DFT results

Within r2SCAN meta-GGA, a neutral platinum antisite on the palladium site (Pt_Pd) (site 1 of 2) in CrPtPd6 (P4/mmm) (supercell of 32 atoms) is found to have a N(E) within ~0.4 eV of EF of 1.238 states/eV per atom, a spin polarization around the Fermi energy of 39.70 % and a maximum site-projected spin moment of 3.431 μ_B. Within r²SCAN+SOC, cubic perovskite BaNbO3 (Pm-3m) is found to have a N(E) within ~0.4 eV of EF of 0.254 states/eV per atom. Within HSE06 hybrid DFT, SrLaAg10 (Pmmm) is found to have a N(E) within ~0.4 eV of EF of 0.420 states/eV per atom. Within DFT (PBEsol), a neutral V-on-Zn antisite in ZnVAlO4 (Imma) (28-atom cell) is found to have a N(E) within ~0.4 eV of EF of 0.318 states/eV per atom, a spin polarization around the Fermi energy of 95.94 %, a cell spin magnetic moment of 11 μ_B and a maximum site-projected spin moment of 1.745 μ_B. Within optB88-vdW, W substituting for Mo in MoReSn2S8 (P-6m2) (1 in 4) (remark: doubtful: the cells may differ in a second way, such as a distortion that only some of them made, so their differences needn't come from the stated change) is found to have a N(E) within ~0.4 eV of EF of 0.218 states/eV per atom. A neutral rhodium antisite on the germanium site (Rh_Ge) (site 1 of 3) in La2Ir3RhGe4 (P-4m2) (supercell of 30 atoms) was studied in optB88-vdW, where its N(E) within ~0.4 eV of EF equals 0.578 states/eV per atom. Within DFT (PBEsol), PbTiAlSnO6 (Pm) is found to have a N(E) within ~0.4 eV of EF of 0.210 states/eV per atom and a max. Γ phonon freq. (computed cell) of 784.2 1/cm. Within MS-PBEl, In2AlN2As (Imm2) is found to have a N(E) within ~0.4 eV of EF of 0.038 states/eV per atom. A neutral silver antisite on the lanthanum site (Ag_La) in La2Ni3AgSi4 (P-4m2) (supercell of 30 atoms) was studied in HISS, where its N(E) within ~0.4 eV of EF equals 0.342 states/eV per atom. Zn substituting for Al in Hf2AlGe4 (P-4m2) (25% Zn) was studied in optB88-vdW, where its N(E) within ~0.4 eV of EF equals 0.305 states/eV per atom. Within SCAN+rVV10, PdAu5In2 (Pbam) is found to have a N(E) within ~0.4 eV of EF of 0.359 states/eV per atom. Ir2GeB2 (I4/mmm) was studied in DFT (PBEsol), where its N(E) within ~0.4 eV of EF equals 0.369 states/eV per atom. Iodine on the tellurium site (I_Te) (next to 1 Ag and 3 Pt) in Pt3Ag3Te8 (R-3m) (sublattice concentration 1/16) was studied in DFT-LDA, where its N(E) within ~0.4 eV of EF equals 0.567 states/eV per atom. Within WC, Mg4Au5Cu (P4/mmm) is found to have a N(E) within ~0.4 eV of EF of 0.276 states/eV per atom. La3Al2Ge4 (C2/m) was studied in DFT (PBEsol), where its N(E) within ~0.4 eV of EF equals 0.487 states/eV per atom. Within DFT (PBEsol), Zr4Pd3PtIn8 (I4/mmm) is found to have a N(E) within ~0.4 eV of EF of 0.456 states/eV per atom, a modulus of rigidity (Hill average) of 47.98 GPa, a Hill-averaged Young's modulus of 127.0 GPa, a max. Γ phonon freq. (computed cell) of 197.5 1/cm, a formation energy referenced to the P4/mmm phases of ZrPdIn2 and ZrPtIn2 of -2.346 meV per atom and a Poisson's ratio (Voigt–Reuss–Hill average) of 0.324. Within HSE06 hybrid DFT, a neutral oxygen vacancy (V_O) (next to 2 Ru) in LiBa3Ru2O9 (P-3m1) (supercell of 30 atoms) is found to have a N(E) within ~0.4 eV of EF of 0.407 states/eV per atom. Within DFT (PBEsol), Ba6PN2 (P-1) (remark: doubtful: it relaxed to a cell whose proportions differ from the given one's by over 8%) is found to have a N(E) within ~0.4 eV of EF of 0.645 states/eV per atom. Calcium on the lanthanum site (Ca_La) in rhombohedral perovskite LaCuO3 (sublattice concentration 1/8) was studied in r2SCAN meta-GGA, where its N(E) within ~0.4 eV of EF equals 0.222 states/eV per atom. Within HSE06 hybrid DFT, a neutral hafnium antisite on the vanadium site (Hf_V) (site 1 of 2) in HfV3C4 (R-3m) (supercell of 32 atoms) is found to have a N(E) within ~0.4 eV of EF of 0.294 states/eV per atom. Cadmium on the aluminum site (Cd_Al) in YPt2Al3 (P6/mmm) (sublattice concentration 1/18) was studied in rev-vdW-DF2, where its N(E) within ~0.4 eV of EF equals 0.408 states/eV per atom. Within DFT (PBEsol), Si substituting for P in NiAs-type AlP (P63/mmc) (4.17% Si) is found to have a N(E) within ~0.4 eV of EF of 0.223 states/eV per atom. Within HISS, a neutral C interstitial in MnAgZn (P4/nmm) (24-atom cell) is found to have a N(E) within ~0.4 eV of EF of 0.283 states/eV per atom, a spin polarization around the Fermi energy of -23.13 %, a cell spin magnetic moment of 29.68 μ_B and a maximum site-projected spin moment of 3.998 μ_B. Within DFT (PBEsol), MnAu2Ga (Pmmm) is found to have a N(E) within ~0.4 eV of EF of 0.498 states/eV per atom and a maximum site-projected spin moment of 3.770 μ_B. Within DFT (PBEsol), a neutral La vacancy in La4Te7 (Cmm2) (33-atom cell) (remark: doubtful: it relaxed to a cell whose proportions differ from the given one's by over 8%) is found to have a N(E) within ~0.4 eV of EF of 0.292 states/eV per atom. Within r2SCAN meta-GGA, a neutral oxygen interstitial (O_i) in CaMgIn (I4/mmm) (supercell of 30 atoms) is found to have a N(E) within ~0.4 eV of EF of 0.593 states/eV per atom. A neutral tin antisite on the selenium site (Sn_Se) (next to 1 In and 5 Sn) in InSn3Se4 (P4/mmm) (supercell of 32 atoms) was studied in DFT (PBEsol), where its N(E) within ~0.4 eV of EF equals 0.304 states/eV per atom. Sc3SiSe2 (C2/c) was studied in r2SCAN meta-GGA, where its N(E) within ~0.4 eV of EF equals 0.332 states/eV per atom. YRuZn2 (I4/mmm) was studied in optPBE-vdW, where its N(E) within ~0.4 eV of EF equals 0.376 states/eV per atom. Within BEEF-vdW, Pt substituting for Ni in BaNiSnGe2 (I4mm) (1 in 5) is found to have a N(E) within ~0.4 eV of EF of 0.416 states/eV per atom. Within optB88-vdW, La3NTeSe (P21/m) is found to have a N(E) within ~0.4 eV of EF of 0.443 states/eV per atom. A neutral aluminum vacancy (V_Al) in AgAl (Pmmn) (supercell of 32 atoms) was studied in DFT (PBEsol), where its N(E) within ~0.4 eV of EF equals 0.267 states/eV per atom.